First-principles data

At the transition-state theory on rev-vdW-DF2//r²SCAN+rVV10 level, tricarbonyl(trimethylenemethane)ruthenium adsorbed on a full inhibitor layer of acetone (bound by acetone → C3H5O* + ½ H2; 3.4 per nm²), less one molecule per cell, on bare TiN(100) (1.78 nm² cell) (remark: not checked against measurements; with estimated vibrations) shows a log10(k_des/s⁻¹) for molecular desorption at 150 °C of 11.6.
At the transition-state theory on optB88-vdW//r²SCAN+rVV10 level, HfCl4 adsorbed on a full inhibitor layer of butanethiol (bound by BuSH → C4H9S* + ½ H2; 5.7 per nm²) on Ru(0001)-(2×2)-O (0.25 ML, hcp sites) (1.76 nm² cell) (remark: not checked against measurements; with estimated vibrations) shows a log10(k_des/s⁻¹) for molecular desorption at 150 °C of 12.5.